Computed values

When an In atom (bonded to 5 O; 3.84 Å from the defect) at an O vacancy (charge 0; the missing O was bonded to 2 In and 2 Zn; nearest metals In at 1.7 Å, Zn at 2.3 Å, In at 2.5 Å, Zn at 2.6 Å and Zn at 3.1 Å) in amorphous InZnO_x (In/Zn = 1/3) is calculated with DFT-r2SCAN (remark: not checked against measurements; a learned potential made the glass; it may ionize in a larger cell; includes a lasting rearrangement of the glass; with the core hole its sign may differ), the initial-state In 1s binding-energy shift (relative to its element's mean in the defect-free film) is -0.10 eV and the initial-state In 1s binding-energy shift (relative to the same atom without the defect) is -0.20 eV.
We ran DFT-r2SCAN on an In atom (bonded to 5 O; to 4 O without the defect; 3.84 Å from the defect) at an O vacancy holding two H (charge 0; as two H on metals; the missing O was bonded to 3 In and 1 Zn; nearest metals Zn at 1.9 Å, In at 2.2 Å, In at 2.2 Å, In at 2.3 Å and Zn at 3.0 Å) in amorphous InGaZnO4 (remark: not checked against measurements; a learned potential made the glass; with the core hole its sign may differ) and found that its initial-state In 1s binding-energy shift (relative to its element's mean in the defect-free film) is 0.51 eV and its initial-state In 1s binding-energy shift (relative to the same atom without the defect) is 0.01 eV.